Calculated properties

Crystal  Symmetry  System  Method  Remark  Magnetic moment [μB per atom]
MnIrCl6  C2  sheet, 1 layer  HLE17  -  0.5
Co4Pd3Pt2Ni4  Cm  -  PBEsol  -  0.9
PtCoMn4  P21/m  -  LDA  doubtful: the run may have ended in a false, metastable or unconverged electronic or spin state  0.0
MnPt2Al  P4/mmm  (110) surface, 4.0 Å film  r2SCAN  not the ground state  1.2
BaEu3Ti4O10  I4/mmm  -  HSE06  -  1.2
KFeMo2O8  P-3m1  (10-10) surface plane, 9.8 Å thick film  PBEsol  doubtful: two programs disagree under PBEsol  0.4
Fe6CoGe  C2/m  -  HSE06  -  2.4
Fe3Al2Si  P63/mmc  (10-10) surface plane, 4.1 Å thick film  r2SCAN  -  1.3
PuCl3  P63/m  -  MS0  -  1.2
TmVO4  I41/amd  (100) surface, 3.5 Å film  PBEsol+SOC  -  0.3
Mn3FeC4  Pmm2  -  r2SCAN  -  1.1
TlMnSbI6  P312  (11-20) surface plane, 15.0 Å thick film  r2SCAN  -  0.6
Cu3NiV4O14  P1  -  HSE06  -  0.2
γ′-Ni3Al  -  (311) surface plane, 6.4 Å thick film  LDA  -  0.1
MgAgAs-type ErAuSn  -  -  LDA  -  0.9
UAsS  P4/nmm  (100) surface plane, 9.5 Å thick film  PBEsol  -  0.8
Mn2FePtNi2  P4mm  (110) surface, 3.8 Å film  PBEsol  -  2.1
TiPd3Zn2  P4/mmm  -  BEEF-vdW  -  0.1
Ti2TaWCo8Ni4  Fmm2  -  r2SCAN  -  0.3
CeRhPb  P-62m  (10-10) surface plane, 13.1 Å thick film  PBEsol  -  0.1
Pt4Ni4Ga  I4/mmm  (110) surface plane, 11.1 Å thick film  HSE06  doubtful: the cells may be in different spin or electronic states, so their differences needn't come from the stated change  0.5
LaMn2SiN  Cmcm  (100) surface plane, 3.8 Å thick film  r2SCAN+SOC  not the ground state  1.1
CoPt2Cu2  R-3m  (10-11) surface plane, 6.9 Å thick film  PBEsol  -  0.5
CuCrS2  R3m  (11-20) surface, 5.2 Å film  r2SCAN  -  0.8